r2SCAN gives monoclinic In₂Sn₂Sr₃ (C2/m, no. 12) a spectral reflectance R(λ) at 450 nm of 45 %, a spectral reflectance R(λ) at 550 nm of 47 %, a spectral reflectance R(λ) at 633 nm of 44 % and a spectral reflectance R(λ) at 650 nm of 43 %.
r2SCAN predicts that Tm2Zn17 (R-3m) has a spectral reflectance R(λ) at 450 nm of 67 %, a spectral reflectance R(λ) at 550 nm of 59 %, a spectral reflectance R(λ) at 633 nm of 60 % and a spectral reflectance R(λ) at 650 nm of 61 %.
r2SCAN gives orthorhombic TbZn₂ (Imma, no. 74) a spectral reflectance R(λ) at 450 nm of 43 %, a spectral reflectance R(λ) at 550 nm of 53 %, a spectral reflectance R(λ) at 633 nm of 57 % and a spectral reflectance R(λ) at 650 nm of 58 %.
r2SCAN predicts that rhombohedral IrNV₂ (R3m, no. 160) has a spectral reflectance R(λ) at 450 nm of 67 %, a spectral reflectance R(λ) at 550 nm of 67 %, a spectral reflectance R(λ) at 633 nm of 62 % and a spectral reflectance R(λ) at 650 nm of 62 %.
r2SCAN predicts that tetragonal CeIrSi₂Tc (I4̄m2, no. 119) has a spectral reflectance R(λ) at 450 nm of 45 %, a spectral reflectance R(λ) at 550 nm of 50 %, a spectral reflectance R(λ) at 633 nm of 46 % and a spectral reflectance R(λ) at 650 nm of 46 %.
r2SCAN predicts that tetragonal LaPd₉Sn₂ (P4/mmm, no. 123) has a spectral reflectance R(λ) at 450 nm of 55 %, a spectral reflectance R(λ) at 550 nm of 60 %, a spectral reflectance R(λ) at 633 nm of 60 % and a spectral reflectance R(λ) at 650 nm of 60 %.
r2SCAN predicts that monoclinic Cu₂PtTi (P2₁/m, no. 11) has a spectral reflectance R(λ) at 450 nm of 51 %, a spectral reflectance R(λ) at 550 nm of 55 %, a spectral reflectance R(λ) at 633 nm of 55 % and a spectral reflectance R(λ) at 650 nm of 55 %.
r2SCAN gives Ca2Rh5SiB2 (P4/mbm) a spectral reflectance R(λ) at 450 nm of 40 %, a spectral reflectance R(λ) at 550 nm of 46 %, a spectral reflectance R(λ) at 633 nm of 45 % and a spectral reflectance R(λ) at 650 nm of 45 %.